Calculated properties

bismuth oxyselenide (Bi2O2Se) (I4/mmm), neutral H_{i}, supercell of 25 atoms
functional: r2SCAN
largest host-atom relaxation distance: 0.444 angstrom

ordered ZnSe0.5Te0.5 (P3m1), neutral Se_{i}, supercell of 36 atoms
functional: PBE
largest host-atom relaxation distance: 1.230 angstrom

ordered Ge0.75Si0.25 (R-3m), neutral Ge_{i}, supercell of 32 atoms
functional: PBE
largest host-atom relaxation distance: 1.486 angstrom

ZrNbO4 (P-4m2), neutral V_{O} (next to 2 Nb), supercell of 24 atoms
functional: PBE
largest host-atom relaxation distance: 0.453 angstrom

Ga2Al2P3As (R3m), neutral P interstitial, 32-atom cell
functional: PBEsol
largest host-atom relaxation distance: 1.323 angstrom

Na3HfF8 (Cmcm), neutral H_{i}, supercell of 24 atoms
functional: PBE
largest host-atom relaxation distance: 0.526 angstrom

Ga5BAs6 (Pmm2), neutral V_{As} (site 1 of 4), supercell of 24 atoms
functional: PBEsol
largest host-atom relaxation distance: 0.686 angstrom

LiMnF3 (P6_322), neutral F_{i}, supercell of 30 atoms
functional: PBE
remark: not the ground state
largest host-atom relaxation distance: 1.893 angstrom

ordered Ge0.375Si0.625 (Amm2), neutral H_{i}, supercell of 32 atoms
functional: r2SCAN
largest host-atom relaxation distance: 0.467 angstrom

ordered Ge0.5Si0.5O2 (P2_1/c), neutral O_{i}, supercell of 36 atoms
functional: PBEsol
largest host-atom relaxation distance: 0.814 angstrom

ordered SnS1.5Se0.5 (P3m1), neutral H_{i}, supercell of 24 atoms
functional: PBE+D3(BJ)
largest host-atom relaxation distance: 0.136 angstrom

ordered Ge0.125Si0.875 (R3), neutral Ge_{i}, supercell of 32 atoms
functional: PBEsol
largest host-atom relaxation distance: 0.999 angstrom